Simulation summary

[GGA-PBEsol] Ti₂CrCo (Fm3̄m, no. 225): incompressibility = 184 GPa
[PET-OMAD-S (machine-learned potential)] Ta₃W₂Ru (P4/mmm, no. 123): incompressibility = 242 GPa
[GGA-PBEsol] Sr₃AlO (Pm3̄m, no. 221): incompressibility = 43 GPa
[GGA-PBEsol] MgVCo₂ (P4/mmm, no. 123): incompressibility = 141 GPa
[GGA-PBEsol] MgScNi (Cmcm, no. 63): incompressibility = 61 GPa
[PET-OMAD-S+D3(BJ) (machine-learned potential)] ordered In₀.₅Ga₀.₅Se₀.₇₅Te₀.₂₅ (Pm, no. 6): incompressibility = 36 GPa
[r2SCAN meta-GGA] Zr₃Co₃ZnHg₂ (Amm2, no. 38) (remark: doubtful): incompressibility = 123 GPa
[SevenNet-l3i5 (machine-learned potential)] Ta₅W₄Zn (P4/mmm, no. 123): incompressibility = 233 GPa
[GGA-PBEsol] Zr₄SnC₂Sb (P6̄m2, no. 187): incompressibility = 141 GPa
[MACE-MPA-0 (machine-learned potential)] ordered MgCo₂As₀.₅P₁.₅ (Amm2, no. 38): incompressibility = 128 GPa
[PET-MAD-S 1.6 (machine-learned potential)] Sc₂Ti₂CBi₂ (I4/mmm, no. 139): incompressibility = 77 GPa
[PET-OMat-S (machine-learned potential)] PdNiGeSi (Pmn2₁, no. 31): incompressibility = 136 GPa
[HSE06 hybrid DFT] Al4Si2SeS (I-4): incompressibility = 68 GPa
[MACE-MPA-0 (machine-learned potential)] NbMoN (P3m1): incompressibility = 256 GPa
[PET-OMat-S (machine-learned potential)] ordered Ga₀.₆Al₀.₄P₀.₈Sb₀.₂ (Imm2, no. 44): incompressibility = 69 GPa
[PET-OMAD-S (machine-learned potential)] Zr₃Ta₃SiGe₂ (P6̄, no. 174): incompressibility = 155 GPa